At the rev-vdW-DF2 level, the band of the O-H stretch of hydrogen-bonded OH bonded to Si (the lower in wavenumber of 2 such; one mode per cell) at the reacting site after the step O-SiMe3* + SiH(NMe2)3 → O-SiH(NMe2)2* + SiMe3(NMe2) (earlier: SiMe3(NMe2) binds at O-H and loses NMe2 as HNMe2) on α-cristobalite SiO2(101) with 4.9 single silanols per nm² (1.6 nm² cell) (remark: the product may have lower forms) shows a mean length of the stretching bonds of 1.030 Å. At the DFT (PBEsol) level, the band of the antisymmetric Hf-O stretch of OH bonded to two Hf (mixed with the antisymmetric Hf-O stretch of O bonded to two Hf and Mo; 2 modes per cell) at the reacting site before the step O-H* + O-MoO2Cl* → (O)2MoO2* + HCl (earlier: MoO2Cl2 binds at O-H and loses Cl as HCl) on (001) facet of monoclinic HfO₂ hydroxylated to 7.6 bridging OH sites per nm² (1.1 nm² supercell) shows a mean length of the stretching bonds of 2.080 Å. At the rev-vdW-DF2 level, the band of the Si-O stretch of OH bonded to Si (3 modes per cell) at the reacting site after the step O-H* + Hf(NMe2)4 → O-Hf(NMe2)3* + HNMe2 on β-Si₃N₄(0001) with 6.0 OH/nm² and 6.0 NH/nm² (1.5 nm² supercell) (remark: the product may have lower forms) shows a mean length of the stretching bonds of 1.648 Å. According to DFT (PBEsol), the band of the symmetric C-H stretch of CH2 bonded to two C (one mode per cell) at the reacting site after the step Si-H* + Ru(EtCp)(dmpd) → Si-Ru(EtCp)* + Hdmpd (dmpd = 2,4-dimethylpentadienyl) on Si(100)-(2×1)-H phase with all dimers doubly occupied as H–Si–Si–H (1.2 nm² supercell) (remark: the product may have lower forms) has a mean length of the stretching bonds of 1.110 Å.